{"formula": "cubic Sr19In8N7", "sg": "No. 225", "xc": "r2SCAN+rVV10", "Sr–N nearest-neighbor distance [angstrom]": 2.48, "first-neighbor distance r(In–In) [angstrom]": 3.14}
{"formula": "β-mercury(II) sulfide", "sg": "No. 216", "case": "CB electrons", "xc": "HSE06+SOC", "(PF/τ)_max (900 K, abs(S) ≥ 100 μV/K) [×10¹⁰ W/(m K² s)]": 4.3}
{"formula": "rhombohedral TlTbSe2", "sg": "No. 166", "case": "at 300 K", "xc": "r2SCAN+rVV10", "median mean free path of heat-carrying phonons [nm]": 9.4, "median group velocity of heat-carrying phonons [km/s]": 1.6, "median phonon scattering time for heat-carrying modes [ps]": 7.0}
{"formula": "hexagonal La3(TeO6)(BO3)", "sg": "No. 173", "case": "at 300 K", "xc": "r2SCAN", "cutoff frequency for 50% of the phonon heat transport in 100 nm grains [cm-1]": 55, "cutoff frequency for 90% of the phonon heat transport in 100 nm grains [cm-1]": 179}
{"formula": "hexagonal GeNb3S6", "sg": "No. 193", "case": "CB electrons", "xc": "r2SCAN+SOC", "remark": "The undoped crystal's own electrons and holes change the coefficient by 10 μV/K or more up to 10²¹ per cm³ at 300 K, up to 10²¹ at 600 K and up to 10²¹ at 900 K, and the second set's often at heavier doping and lower temperature too. Those values, of which some even have their sign reversed, hang on the overlap, and on giving electrons and holes the same relaxation time. r2SCAN can close a real gap. HSE06 gives these bands no gap", "thermopower at room temperature for a doping level of 1e+18 cm⁻³ [μV K⁻¹]": 13, "thermopower at room temperature for a doping level of 1e+19 cm⁻³ [μV K⁻¹]": 13, "thermopower at room temperature for a doping level of 1e+20 cm⁻³ [μV K⁻¹]": 14, "thermopower at room temperature for a doping level of 1e+21 cm⁻³ [μV K⁻¹]": 17}
{"formula": "Rb2NaCrF6", "sg": "Fm-3m", "case": "at 300 K", "xc": "r2SCAN+U", "median mean free path of heat-carrying phonons [nm]": 22, "median group velocity of heat-carrying phonons [km/s]": 2.4, "median phonon scattering time for heat-carrying modes [ps]": 9.5}
{"formula": "Cr2ZrO8", "sg": "Pmn21", "xc": "r2SCAN", "largest longitudinal component of the piezoelectric stress tensor in any direction [C/m²]": 0.15, "effective d33 along the optimum direction [pC/N]": 4.5, "maximum shear piezoelectric response d_shear [pC/N]": 8.3, "magnitude of the hydrostatic piezoelectric coefficient dh [pC/N]": 0.5, "piezoelectric voltage constant g33 maximized over crystal orientation [mV m/N]": 35.9, "square of the maximum thickness-mode electromechanical coupling factor [%]": 0.7}
{"formula": "melilite-type Er2Be2GeO7", "xc": "r2SCAN", "peak center of the strongest Raman line [cm-1]": 866, "Raman peak area percent (strongest line)": 31, "Raman scattering efficiency of the most intense mode [×10⁻⁹ per cm per sr]": 53, "Raman efficiency summed over all modes [×10⁻⁹ per cm per sr]": 170, "average high-frequency dielectric constant ε∞": 3.52}